First-principles data

## AgGaO₈Se₂ (C2/m, #12), -1% equibiaxial strain in (001)
PBEsol results
total energy per atom referenced to zero strain: 1.091 meV/atom
average in-plane stress (tensile positive): -1.310 GPa

## In3Ga2AsSb4 (R3m), -2.25% uniaxial strain along [0001]
PET-OMAD-S (machine-learned potential) results
total energy per atom referenced to zero strain: 3.618 meV/atom
uniaxial normal stress (compression negative): -1.677 GPa